Formula, Space group, System, Method, Remark, Result, expt.
indium gallium fluoride (In₂GaF₅), I4mm, +1% uniaxial strain along [110], DD-RSH-CAM, -, theoretical smallest direct gap 4.768 eV, -
lithium fluoride (LiF), P6₃/mmc, -, PET-OMat-S+D3(BJ) (machine-learned potential), -, mean lattice thermal conductivity at 300 K 20.27 W/(m K); lattice thermal conductivity across the c axis at 300 K 14.91 W/(m K); lattice thermal conductivity along the c axis at 300 K 30.98 W/(m K); mean lattice thermal conductivity at 300 K with a single isotope of each element 20.38 W/(m K), "LiF (Fm-3m): thermal conductivity = 11 W/(m K), thermal conductivity = 10 W/(m K) (273 K, isotopically pure 7Li), thermal conductivity = 0.1 W/(cm K) (273 K, lattice part, isotopically pure 7Li)"
Co-Zn-Sn compound Co₂ZnSn, Fm3̄m, +1.6% biaxial strain in the (110) plane, optB88-vdW, -, density of states within about 0.2 eV of the Fermi level 0.676 states/eV per atom; mean Fermi velocity 3.053 10⁵ m/s; spin polarisation near the Fermi level 33.96 %; largest spin moment on one atom 0.245 μB, -
Ti-Ni-Al compound TiNi₅Al₄, P4/mmm, on the lattice of ScNi5Al4, r2SCAN, -, mean distance to the nearest neighbour 2.515 Å; mean distance from the Ti site to its 14 nearest neighbours 2.763 Å, -
Ba-Mg-Al compound BaMgAl, I4/mmm, +2% uniaxial strain along [110], PET-OMAD-S (machine-learned potential), -, volume 31.1 Å³/atom, -
Y-Rh-Ag compound Y₃Rh₂Ag, P4/mmm, -, PET-OMAD-S (machine-learned potential), -, volume 20.5 Å³/atom, -
Cs2Ac2SeS3, Pm, +1.6% uniaxial strain along [100], r2SCAN, -, lowest optical phonon at the zone centre (negative if imaginary) 40.48 cm⁻¹; mean electronic relative permittivity 4.189; long-wavelength refractive index (mean over directions) 2.047, -
Li2HgSiSe2Te2, Fmm2, +3.6% shear strain between [010] and [100], PBEsol+D3(BJ), without LO-TO splitting, highest zone-center phonon frequency 449 cm-1, -